initially unpassivated TiN(100) with bromine adsorbed to an areal density of 11.2 atoms/nm² (0.71 nm² cell) was studied in r²SCAN+rVV10 (remark: a rebuilt layer, which a real surface needn't reach; from a provisional projection), where its average ICOHP of the Br-Ti bonds for added Br coordinated to 1 Ti equals -4.40 eV and its mean Br-Ti bond order (ICOBI) for added Br bonded to 1 Ti equals 1.08.
the (101) surface of anatase TiO₂, initially clean, following adsorption of 2.6 HBr nm⁻² (1.16 nm² cell) was studied in r²SCAN+rVV10 (remark: from a provisional projection), where its average ICOHP of the Br-Ti bonds for added Br coordinated to 1 Ti equals -3.69 eV and its mean Br-Ti bond order (ICOBI) for added Br bonded to 1 Ti equals 0.86.